At the RPA@r2SCAN level, MgAlGaO4 [Imma] shows an energy of mixing from MgAl2O4 and MgGa2O4 in the Fd-3m structure of 7.944 meV/atom.